Calculated properties

With HISS + transition-state theory with a kT/h prefactor, we obtain for Si dangling-bond defect of the Si_2O≡Si type near the interface of HfSiO₄ on Si(001) (0.7 Å into the Si from interface 1, the upper (001) face of Si against HfSiO4, total charge +1, reaction: Si-H + H on an anion → bare Si + H2) (remark: one path at one site in one model; the same calculation in HSE06 missed its lab check) a log10 of the reverse-reaction rate per second with zero-point vibrational energy correction, 125 °C of 10.9 and a log10 of the reverse-reaction rate per second with zero-point vibrational energy correction, 400 °C of 11.9.
With HISS + transition-state theory with a kT/h prefactor, we obtain for a Si3≡C• dangling bond near the SiO₂/4H-SiC polar-face interfaces, model 2 (0.8 Å into the 4H-SiC from interface 2, the C face, (000-1), of 4H-SiC against SiO2, total charge 0, reaction: C• + H2 → C-H + H) (remark: one path at one site in one model; the same calculation in HSE06 missed its lab check) a log10 of the reverse-reaction rate per second with zero-point vibrational energy correction, 125 °C of 10.7 and a log10 of the reverse-reaction rate per second with zero-point vibrational energy correction, 400 °C of 11.8.
With HISS + transition-state theory with a kT/h prefactor, we obtain for an O vacancy near the interface of amorphous La2O3 on amorphous HfO2 (0.5 Å into the amorphous HfO2 from interface 1, total charge 0, reaction: the O vacancy + H2 → 2 H on its cations) (remark: one path at one site in one model; may include a change elsewhere in the stack; a lower spin state wasn't relaxed; not checked against measurements) a log10 of the reverse-reaction rate per second with zero-point vibrational energy correction, 125 °C of -34.3 and a log10 of the reverse-reaction rate per second with zero-point vibrational energy correction, 400 °C of -14.8.
With HSE06 + transition-state theory with a kT/h prefactor, we obtain for an As_2O≡Ga• centre near the interface of Al₂O₃ on cation-terminated In₀.₅Ga₀.₅As(001) (0.5 Å into the In0.5Ga0.5As from interface 1, the upper cation-terminated (001) face of In0.5Ga0.5As against Al2O3, total charge 0, reaction: among the atoms of Ga• + NH3, a step that breaks N-H and forms Ga-H and Al-O) (remark: one path at one site in one model; a more direct path may be much lower; an end point may not be fully relaxed; the path dips below its end; the products have a lower arrangement; not checked against measurements) a log10 of the reverse-reaction rate per second with zero-point vibrational energy correction, 125 °C of 9.6 and a log10 of the reverse-reaction rate per second with zero-point vibrational energy correction, 400 °C of 11.2.